First-principles data

| crystal | symmetry | system | method | heat of formation [eV per atom] |
|---|---|---|---|---|
| tetragonal Co2NiSi6 | #139 | - | PBE | -0.46 |
| O4SnZr | - | nanosheet | MACE-MPA-0 (machine-learned potential) | -2.46 |